- an extra W atom in amorphous Si4O5N2, charge 0, mean over cells' lowest sites: r2SCAN meta-GGA (remark: this method missed its lab check; a learned potential made the glass) distance from W to its nearest atom 1.98 Å